According to MACE-MPA-0 (machine-learned potential), LuYSe₂F₂ in R3̄m, No. 166 (+0.8% (0001) biaxial strain) has a strain energy of 1.330 meV/atom and an average in-plane stress (tensile positive) of 1.236 GPa.